First-principles data

Q: What does MEAM (force field) give for a (001)-oriented surface of TiV3 (P4/nmm, #129) (12.5 Å thick film)?
A: The surface energy σ is 2.89 J/m2.

Task: estimate the r2SCAN+SOC result for AgInSn2 (P4/mmm, #123).
Answer: volume per atom 24.3 Å³/atom

Task: estimate the r2SCAN+D3(BJ)-ATM result for Lu substituting for Ba in BaZrSiO5 (C2/c) (1 in 4).
Answer: total spin magnetic moment of the cell 1 μ_B and highest spin moment of any atom 0.150 μ_B

Task: estimate the MS-PBEl result for a neutral v_Al center in Zr5Al2Sb (Fmmm, #69) (32-atom simulation cell) (remark: doubtful: the average over energy may be far from the value at the Fermi level itself, and can even change the other way).
Answer: DOS near EF (about ±0.4 eV) 1.026 states/eV per atom